First-principles data

Formula & Space group & Case & Theory & Remark & Result \\
\hline
CoPtGeSi & Pm & - & MACE-MPA-0 (machine-learned potential) & - & volume 14.2 Å³/atom \\
L10 TiGa & P4/mmm & +2.4% biaxial strain in the (001) plane & DFT (PBE) & without LO-TO splitting & highest zone-center phonon 257 cm-1 \\